First-principles data

At the r2SCAN+rVV10 with HSE06 band edges level, face-centered cubic Pd (100) on top of cubic SrTiO3 (100) (remark: this method failed a lab check: a barrier's change between two metals on one substrate) shows a Schottky barrier height for electrons of 0.68 eV and a Schottky barrier height for holes of 2.65 eV.
At the r²SCAN level, the crystalline Mo3ZrN4/ZrO2 interface, with 7 interfacial O atoms per nm² (remark: a learned potential made the glass; this method failed its lab check) shows a gate electrode EWF of 3.816 eV.